C6H16ClIN2Zn in C2/c, at 2 gigapascals by rVV10 => lowest optical phonon at the zone centre (negative if imaginary) 27.23 cm⁻¹
KNaSrCaCl6 in R3 by MACE-MPA-0 (machine-learned potential) => lowest optical phonon at the zone centre (negative if imaginary) 64.77 cm⁻¹
Co6InO8 in Fm-3m by MACE-MPA-0 (machine-learned potential) => lowest optical phonon at the zone centre (negative if imaginary) -272.0 cm⁻¹
Sn2Zn5S7 in R3m by PET-OMAD-S (machine-learned potential) => lowest optical phonon at the zone centre (negative if imaginary) -33.93 cm⁻¹
AgCuCdSiSe4 in I-4 by DFT (PBEsol) => lowest optical phonon at the zone centre (negative if imaginary) 31.90 cm⁻¹
Ti2SiMoC4 in P3m1 by hybrid DFT (HSE06) => lowest optical phonon at the zone centre (negative if imaginary) 79.04 cm⁻¹
C7H10O5 in P2_1, at 1.5 gigapascals by HSE06+D3(BJ) => lowest optical phonon at the zone centre (negative if imaginary) 56.21 cm⁻¹
Pd3Co3Ni in I4mm by MACE-MPA-0 (machine-learned potential) => lowest optical phonon at the zone centre (negative if imaginary) 75.62 cm⁻¹
C2N2O6S2 in C2/c, at 6 gigapascals by PET-OMat-S+D3(BJ) (machine-learned potential) => lowest optical phonon at the zone centre (negative if imaginary) 80.72 cm⁻¹
Co2PtNi in P4/mmm by PET-OMat-S (machine-learned potential) => lowest optical phonon at the zone centre (negative if imaginary) 129.5 cm⁻¹
Y6ScInN8 in P2/m by MACE-MPA-0 (machine-learned potential) => lowest optical phonon at the zone centre (negative if imaginary) 85.53 cm⁻¹
Ag3BrI2 in Imm2 by DFT (r2SCAN) => lowest optical phonon at the zone centre (negative if imaginary) 19.40 cm⁻¹